DFT results

gaseous BeMe2 / PBE0-D3(BJ) / d_Be-C (central atom-ligand bond): 1.680 angstrom / IAO charge on the central Be: 1.40 e / QTAIM charge on the central Be: 1.69 e